Relaxed structures from a DFT study of O on C's site at the Si core of the 90° Shockley partial in SiC (F-43m)

They can include metastable forms and reference structures, such as a clean host or a free molecule. Learned potentials proposed many of the starting structures, and made any amorphous part.

The defect in the dipole's cell (C287OSi288, charge +1, net moment 1 μB), relaxed in r2SCAN:
576
Lattice="15.0888 -15.1411 0.0158 16.9147 15.1411 -0.0209 0 0 12.3218" pbc="T T T"
C 12.056 -10.412 0.013
Si 13.838 -9.776 0.011
C 8.441 -7.882 0.021
C 13.822 -7.879 0.01
Si 15.608 -7.254 0.007
Si 10.234 -7.233 0.015
C 15.641 -5.361 0.008
C 20.927 -5.384 0.005
C 10.256 -5.305 0.013
Si 22.699 -4.785 0.021
Si 6.593 -4.702 0.014
Si 12.078 -4.704 0.014
Si 17.431 -4.736 0.003
C 22.751 -2.901 0.023
C 27.844 -2.913 0.006
C 6.518 -2.805 0.011
C 12.168 -2.804 0.021
C 17.534 -2.846 0.001
Si 2.862 -2.202 0.008
Si 14.024 -2.191 0.009
C 2.615 -0.313 0.027
C 14.293 -0.306 0.003
Si 0.809 0.321 0.002
Si 6.04 0.361 0.014
C 16.286 2.215 -0.005
C 27.271 2.159 0.006
Si 18.088 2.843 -0.007
Si 29.046 2.831 -0.006
C 18.157 4.734 0
C 23.551 4.68 0.029
C 12.875 4.778 0.002
Si 25.352 5.328 0.006
Si 14.639 5.387 0
Si 19.953 5.352 0.005
C 9.341 7.251 -0.007
C 14.637 7.262 0.004
C 19.965 7.251 0.003
Si 11.105 7.862 0.016
Si 16.401 7.891 -0.001
Si 21.754 7.881 0.009
C 11.08 9.721 0.045
C 16.359 9.776 -0.005
C 21.726 9.785 -0.001
Si 12.826 10.361 0.004
Si 18.121 10.407 -0.008
C 18.023 12.296 -0.016
Si 14.469 12.91 -0.018
Si 10.962 0.526 0.104
Si 23.547 2.754 0.065
Si 24.521 -2.322 0.169
C 25.057 -0.499 0.605
Si 8.879 0.609 1.045
C 26.591 -0.491 1.315
C 8.472 2.35 1.443
C 13.056 -12.933 1.547
Si 14.817 -12.295 1.55
C 14.74 -10.405 1.549
C 20.038 -10.376 1.531
Si 16.508 -9.772 1.547
C 16.491 -7.885 1.546
C 21.778 -7.886 1.537
Si 18.262 -7.253 1.543
Si 23.547 -7.289 1.548
C 18.291 -5.371 1.543
Si 20.066 -4.756 1.545
Si 14.768 -4.728 1.549
Si 9.343 -4.65 1.54
C 20.147 -2.872 1.539
C 9.348 -2.657 1.523
Si 16.695 -2.204 1.54
C 22.171 -0.383 1.489
C 16.935 -0.317 1.526
Si 18.764 0.31 1.497
Si 30.174 0.313 1.511
C 3.27 2.222 1.532
C 13.663 2.236 1.537
C 18.964 2.197 1.527
Si 20.799 2.801 1.533
Si 4.992 2.895 1.515
Si 15.442 2.859 1.537
Si 10.232 2.992 1.51
C 15.502 4.744 1.54
C 20.847 4.705 1.543
C 26.245 4.666 1.541
C 10.229 4.822 1.531
Si 6.7 5.4 1.507
Si 12.002 5.403 1.54
Si 17.28 5.37 1.54
C 17.289 7.259 1.54
Si 13.751 7.884 1.545
Si 19.067 7.884 1.541
C 13.712 9.756 1.547
C 19.029 9.779 1.536
Si 15.461 10.399 1.536
Si 20.804 10.412 1.536
C 15.368 12.283 1.524
Si 17.105 12.93 1.523
C 16.89 14.822 1.518
Si 11.131 -9.803 1.554
C 11.127 -7.882 1.552
Si 12.927 -7.251 1.551
Si 7.54 -7.243 1.562
C 23.541 -5.444 1.558
C 7.534 -5.308 1.555
C 12.959 -5.345 1.554
Si 25.29 -4.834 1.624
C 3.801 -2.83 1.554
C 14.871 -2.833 1.551
Si 21.923 -2.273 1.553
Si 26.964 -2.326 1.554
Si 5.571 -2.179 1.559
Si 11.313 -2.13 1.555
C 5.327 -0.285 1.597
C 11.753 -0.268 1.592
Si 3.472 0.335 1.56
Si 13.52 0.347 1.556
Si 26.271 2.726 1.553
Si 22.654 5.321 1.568
C 22.663 7.244 1.552
C 11.992 7.258 1.554
C 25.261 -2.992 1.714
C 24.386 2.106 1.657
Si 23.92 0.231 1.869
O 9.319 0.133 2.789
C 29.28 -0.334 3.011
Si 21.342 0.266 3.018
Si 27.402 0.266 2.963
Si 7.599 2.936 3.01
C 7.59 4.789 3.04
C 15.721 -12.927 3.088
Si 17.47 -12.289 3.09
C 12.052 -10.42 3.091
C 17.399 -10.405 3.086
Si 13.835 -9.781 3.089
Si 19.153 -9.765 3.079
C 8.439 -7.889 3.1
C 13.822 -7.884 3.089
C 19.133 -7.893 3.082
Si 15.607 -7.256 3.086
Si 20.896 -7.276 3.079
Si 10.232 -7.235 3.089
C 15.642 -5.365 3.086
C 20.903 -5.42 3.084
C 10.247 -5.299 3.083
Si 22.668 -4.845 3.091
Si 6.6 -4.712 3.1
Si 12.073 -4.701 3.093
Si 17.43 -4.737 3.083
C 22.674 -3.02 3.089
C 27.846 -2.9 3.102
C 6.53 -2.79 3.101
C 12.151 -2.796 3.102
C 17.531 -2.849 3.08
Si 8.372 -2.28 3.116
Si 2.856 -2.206 3.091
Si 14.02 -2.188 3.093
Si 19.325 -2.226 3.077
C 2.628 -0.314 3.086
C 14.293 -0.302 3.11
C 19.546 -0.337 3.056
Si 0.824 0.322 3.071
Si 16.11 0.328 3.085
Si 10.991 0.495 3.072
C 16.29 2.214 3.077
C 21.66 2.154 3.096
C 27.246 2.164 3.065
C 5.853 2.318 3.059
C 11.07 2.322 3.053
Si 18.093 2.839 3.073
Si 29.035 2.82 3.061
Si 12.836 2.906 3.072
C 18.159 4.731 3.078
C 23.546 4.677 3.13
C 12.865 4.768 3.08
Si 19.954 5.348 3.083
Si 25.352 5.322 3.089
Si 9.347 5.408 3.072
Si 14.634 5.382 3.08
C 19.966 7.248 3.081
C 9.339 7.257 3.08
C 14.633 7.257 3.084
Si 11.108 7.855 3.101
Si 16.398 7.888 3.081
Si 21.754 7.877 3.088
C 11.089 9.704 3.128
C 16.356 9.773 3.077
C 21.727 9.786 3.08
Si 12.825 10.363 3.094
Si 18.118 10.404 3.075
C 18.019 12.293 3.065
Si 14.463 12.919 3.056
Si 6.042 0.461 3.163
Si 23.535 2.753 3.186
Si 24.355 -2.347 3.267
C 23.843 -0.514 3.732
Si 8.151 0.409 4.184
C 22.304 -0.504 4.405
C 26.734 -0.379 4.548
C 8.471 2.252 4.522
C 13.042 -12.937 4.623
Si 14.812 -12.3 4.627
C 14.736 -10.409 4.629
C 20.039 -10.377 4.623
Si 11.149 -9.782 4.632
Si 16.506 -9.776 4.626
C 11.137 -7.872 4.628
C 16.488 -7.888 4.626
C 21.781 -7.887 4.618
Si 7.537 -7.25 4.644
Si 18.259 -7.258 4.622
Si 23.547 -7.281 4.636
Si 12.932 -7.247 4.628
C 18.285 -5.378 4.624
C 23.543 -5.428 4.644
C 7.534 -5.322 4.639
C 12.964 -5.347 4.625
Si 20.059 -4.769 4.622
Si 9.35 -4.688 4.636
Si 14.771 -4.729 4.625
C 20.133 -2.896 4.62
C 3.788 -2.845 4.632
C 9.368 -2.75 4.642
C 14.878 -2.838 4.625
Si 21.905 -2.33 4.611
Si 26.958 -2.27 4.632
Si 5.545 -2.18 4.641
Si 16.696 -2.205 4.621
Si 11.268 -2.148 4.641
C 16.937 -0.319 4.62
Si 3.44 0.33 4.634
Si 18.744 0.313 4.602
Si 30.154 0.311 4.571
Si 13.446 0.358 4.643
C 3.269 2.222 4.615
C 13.646 2.236 4.619
C 18.951 2.202 4.617
Si 20.778 2.815 4.621
Si 26.341 2.805 4.638
Si 4.994 2.895 4.611
Si 10.209 2.916 4.599
Si 15.436 2.854 4.617
C 15.497 4.74 4.62
C 20.839 4.714 4.628
C 26.28 4.71 4.624
C 10.219 4.774 4.606
Si 6.705 5.394 4.589
Si 11.991 5.383 4.625
Si 17.279 5.366 4.619
C 11.987 7.243 4.637
C 22.658 7.247 4.633
C 17.287 7.255 4.62
Si 13.749 7.874 4.626
Si 19.065 7.879 4.622
C 13.714 9.746 4.627
C 19.026 9.773 4.616
Si 15.459 10.399 4.616
Si 20.8 10.404 4.62
C 15.367 12.288 4.603
Si 17.106 12.931 4.603
C 16.892 14.824 4.584
Si 25.299 -4.823 4.683
C 25.276 -2.973 4.739
C 5.209 -0.298 4.652
C 11.521 -0.247 4.67
C 24.559 2.14 4.741
Si 22.646 5.331 4.652
Si 24.988 0.258 4.953
C 7.866 -0.302 5.947
Si 21.514 0.257 6.048
Si 8.31 -2.156 6.126
C 19.633 -0.341 6.102
C 29.362 -0.337 6.126
Si 16.094 0.327 6.149
Si 27.568 0.264 6.081
C 5.889 2.244 6.135
C 21.692 2.155 6.138
Si 7.607 2.91 6.083
C 7.59 4.771 6.115
Si 9.348 5.391 6.145
C 18.026 12.298 6.149
Si 14.468 12.91 6.144
C 15.717 -12.927 6.168
Si 17.467 -12.288 6.167
C 12.055 -10.412 6.174
C 17.4 -10.401 6.165
Si 13.837 -9.777 6.172
Si 19.153 -9.75 6.157
C 8.44 -7.888 6.183
C 13.821 -7.88 6.17
C 19.139 -7.876 6.16
Si 15.607 -7.254 6.167
Si 20.907 -7.258 6.158
Si 10.237 -7.247 6.172
C 15.64 -5.362 6.167
C 20.926 -5.385 6.165
C 10.263 -5.332 6.163
Si 22.698 -4.786 6.182
Si 6.592 -4.71 6.18
Si 12.08 -4.711 6.164
Si 17.43 -4.736 6.164
C 22.751 -2.902 6.184
C 27.843 -2.914 6.168
C 6.518 -2.816 6.173
C 12.172 -2.81 6.155
C 17.534 -2.846 6.161
Si 2.867 -2.202 6.177
Si 14.023 -2.194 6.16
Si 19.335 -2.223 6.152
C 2.636 -0.312 6.182
C 14.283 -0.309 6.158
Si 0.82 0.322 6.16
Si 6.079 0.355 6.157
C 16.282 2.213 6.158
C 27.271 2.159 6.167
C 11.082 2.356 6.151
Si 18.085 2.842 6.155
Si 23.546 2.752 6.227
Si 29.046 2.831 6.155
Si 12.834 2.911 6.161
C 18.155 4.733 6.161
C 23.55 4.678 6.192
C 12.871 4.772 6.164
Si 25.352 5.325 6.169
Si 14.635 5.384 6.163
Si 19.952 5.351 6.166
C 9.34 7.243 6.156
C 19.964 7.249 6.164
C 14.636 7.259 6.166
Si 11.104 7.857 6.18
Si 16.4 7.89 6.161
Si 21.752 7.879 6.171
C 11.079 9.718 6.207
C 16.359 9.776 6.158
C 21.724 9.782 6.161
Si 12.825 10.359 6.166
Si 18.122 10.407 6.156
Si 24.521 -2.323 6.33
Si 10.912 0.518 6.305
C 25.056 -0.499 6.766
Si 8.821 0.509 7.332
C 26.59 -0.492 7.477
C 9.404 -2.738 7.631
C 22.171 -0.383 7.65
C 8.457 2.319 7.622
C 13.057 -12.933 7.707
Si 14.819 -12.294 7.71
C 14.741 -10.404 7.71
C 20.038 -10.374 7.685
Si 11.132 -9.804 7.717
Si 16.509 -9.772 7.706
C 11.128 -7.885 7.715
C 16.491 -7.885 7.706
C 21.779 -7.889 7.693
Si 12.926 -7.25 7.712
Si 18.262 -7.254 7.702
Si 23.546 -7.291 7.708
Si 7.542 -7.238 7.725
C 18.29 -5.371 7.704
C 23.541 -5.445 7.718
C 7.545 -5.303 7.715
C 12.958 -5.344 7.711
Si 20.065 -4.756 7.704
Si 9.361 -4.668 7.683
Si 14.766 -4.727 7.708
C 20.146 -2.872 7.7
C 3.823 -2.816 7.719
C 14.868 -2.832 7.707
Si 21.922 -2.273 7.714
Si 26.963 -2.327 7.715
Si 5.608 -2.153 7.733
Si 16.692 -2.204 7.699
Si 11.329 -2.148 7.693
C 11.757 -0.295 7.743
C 16.933 -0.318 7.684
Si 3.492 0.342 7.717
Si 13.502 0.335 7.718
Si 18.762 0.31 7.657
Si 30.177 0.314 7.67
C 3.271 2.225 7.689
C 13.653 2.224 7.699
C 18.964 2.198 7.688
Si 26.271 2.726 7.714
Si 20.799 2.802 7.694
Si 4.993 2.898 7.67
Si 15.432 2.854 7.7
Si 10.206 2.956 7.683
C 15.498 4.74 7.702
C 20.848 4.707 7.704
C 26.245 4.665 7.703
C 10.224 4.8 7.696
Si 22.655 5.324 7.73
Si 6.703 5.394 7.659
Si 11.993 5.389 7.704
Si 17.278 5.369 7.701
C 11.989 7.248 7.716
C 22.666 7.248 7.713
C 17.29 7.26 7.702
Si 13.748 7.878 7.707
Si 19.07 7.889 7.702
C 13.712 9.753 7.709
C 19.038 9.786 7.698
Si 15.46 10.398 7.698
Si 20.816 10.426 7.7
C 15.369 12.283 7.685
Si 17.106 12.93 7.685
C 16.895 14.822 7.675
Si 25.289 -4.835 7.785
C 5.362 -0.262 7.76
C 24.386 2.106 7.818
C 25.261 -2.993 7.875
Si 23.92 0.231 8.03
C 9.096 -0.277 9.062
Si 27.403 0.266 9.123
C 15.721 -12.926 9.248
Si 17.47 -12.288 9.249
C 17.4 -10.404 9.245
Si 13.835 -9.779 9.25
Si 19.153 -9.763 9.237
C 19.133 -7.892 9.241
Si 15.606 -7.255 9.247
Si 20.896 -7.276 9.236
C 15.639 -5.363 9.247
C 20.902 -5.419 9.243
C 10.251 -5.299 9.246
Si 17.428 -4.737 9.244
C 22.674 -3.019 9.249
C 17.528 -2.848 9.241
Si 2.864 -2.201 9.25
Si 19.323 -2.225 9.237
Si 8.593 -2.106 9.2
C 2.633 -0.309 9.241
C 19.545 -0.337 9.216
C 29.281 -0.334 9.17
Si 0.827 0.324 9.228
Si 16.109 0.326 9.244
Si 21.341 0.267 9.179
Si 10.87 0.355 9.246
C 11.021 2.244 9.216
C 16.291 2.213 9.236
C 27.247 2.165 9.226
C 5.832 2.346 9.225
Si 18.093 2.841 9.233
Si 29.036 2.821 9.222
Si 12.798 2.863 9.233
Si 7.584 2.951 9.167
C 12.85 4.741 9.242
C 18.162 4.735 9.238
C 7.585 4.801 9.198
Si 9.346 5.407 9.23
Si 14.623 5.368 9.241
Si 19.959 5.356 9.243
C 14.629 7.248 9.245
C 9.339 7.257 9.24
C 19.977 7.263 9.242
Si 16.396 7.885 9.241
Si 21.77 7.901 9.248
C 16.358 9.772 9.238
C 21.76 9.826 9.24
Si 18.121 10.406 9.236
C 18.024 12.296 9.226
Si 14.463 12.919 9.216
C 12.052 -10.418 9.253
C 8.441 -7.885 9.262
C 13.82 -7.881 9.251
Si 10.233 -7.23 9.253
Si 22.668 -4.845 9.251
Si 12.074 -4.7 9.254
Si 6.648 -4.644 9.26
C 27.846 -2.9 9.262
C 12.155 -2.798 9.263
C 6.643 -2.673 9.259
Si 14.019 -2.187 9.253
C 14.299 -0.304 9.267
C 21.661 2.155 9.257
Si 23.536 2.755 9.347
C 23.548 4.68 9.291
Si 25.353 5.326 9.25
Si 11.108 7.853 9.261
C 11.089 9.703 9.289
Si 12.825 10.362 9.254
Si 24.355 -2.346 9.427
Si 6.018 0.497 9.374
C 23.843 -0.513 9.893
Si 8.111 0.518 10.414
C 22.303 -0.503 10.565
C 26.735 -0.378 10.708
Si 30.154 0.311 10.73
C 8.448 2.325 10.708
Si 10.204 2.917 10.749
Si 6.699 5.407 10.747
C 16.892 14.825 10.741
C 13.042 -12.936 10.783
Si 14.812 -12.299 10.788
C 14.737 -10.408 10.79
C 20.034 -10.367 10.788
Si 11.149 -9.778 10.795
Si 16.506 -9.775 10.787
C 11.136 -7.864 10.794
C 16.489 -7.888 10.787
C 21.779 -7.878 10.778
Si 18.26 -7.258 10.782
Si 23.546 -7.277 10.794
Si 7.541 -7.236 10.802
Si 12.932 -7.242 10.792
C 18.285 -5.378 10.784
C 23.543 -5.425 10.803
C 7.545 -5.302 10.8
C 12.962 -5.342 10.793
Si 20.059 -4.77 10.782
Si 25.299 -4.822 10.843
Si 9.355 -4.658 10.798
Si 14.769 -4.727 10.789
C 20.132 -2.896 10.781
C 3.804 -2.835 10.786
C 14.874 -2.836 10.79
C 9.392 -2.723 10.807
Si 21.904 -2.33 10.771
Si 26.958 -2.269 10.792
Si 5.568 -2.151 10.789
Si 16.694 -2.204 10.783
Si 11.287 -2.147 10.819
C 5.168 -0.286 10.837
C 11.589 -0.262 10.844
C 16.938 -0.318 10.781
Si 3.419 0.332 10.804
Si 13.452 0.349 10.8
Si 18.744 0.314 10.763
C 3.26 2.226 10.78
C 13.646 2.229 10.777
C 18.953 2.204 10.776
Si 20.78 2.817 10.781
Si 26.342 2.807 10.799
Si 4.982 2.908 10.776
Si 15.434 2.853 10.774
C 15.498 4.739 10.78
C 20.842 4.718 10.788
C 26.281 4.712 10.785
C 10.22 4.777 10.765
Si 22.649 5.337 10.811
Si 11.989 5.381 10.783
Si 17.279 5.367 10.779
C 11.988 7.243 10.797
C 17.29 7.257 10.781
C 22.664 7.257 10.794
Si 13.749 7.873 10.786
Si 19.069 7.885 10.781
C 13.714 9.746 10.787
C 19.034 9.779 10.776
Si 15.46 10.399 10.776
Si 20.81 10.417 10.777
C 15.367 12.288 10.762
Si 17.106 12.932 10.761
C 25.276 -2.971 10.899
C 24.56 2.141 10.902
Si 24.989 0.259 11.114
C 7.822 -0.272 12.159
Si 21.515 0.258 12.209
Si 27.568 0.265 12.242
Si 7.586 2.956 12.245
C 15.713 -12.927 12.331
Si 17.462 -12.287 12.331
C 17.399 -10.4 12.329
Si 19.151 -9.747 12.322
C 19.139 -7.874 12.324
Si 20.907 -7.256 12.321
Si 19.336 -2.223 12.313
Si 8.304 -2.127 12.282
C 19.633 -0.34 12.263
C 29.363 -0.337 12.286
Si 16.099 0.327 12.312
C 21.693 2.155 12.298
C 5.882 2.254 12.303
C 11.094 2.369 12.305
Si 12.847 2.918 12.314
C 7.582 4.801 12.282
Si 9.347 5.403 12.3
